- TiC (titanium(IV) carbide) (space group No. 225), lattice fixed to that of VC: optB86b-vdW (remark: without LO-TO splitting) top zone-centre optical mode 652 cm^-1